Calculated properties

HSE06 predicts that the (100) face of PtZn3 (I4/mmm) (7.6 Å film) has a DOS within ~0.2 eV of EF of 0.296 states/eV per atom.

PBEsol predicts that S substituting for Se in Sc3SiSe2 (Immm) (10% S) has a DOS within ~0.4 eV of EF of 0.335 states/eV per atom.

MACE-MPA-0 (machine-learned potential) predicts that neutral boron in an interstitial position in SrMg6Al2 (P4/mmm) (72-atom cell, from the pure elements) has a formation energy of 1.02 eV.

HSE06 predicts that neutral tellurium on the indium site in Ni2InTe (Pbcm) (32-atom cell, from the pure elements) (remark: doubtful: it includes the strain energy of another functional's geometry) has a formation energy of -0.42 eV.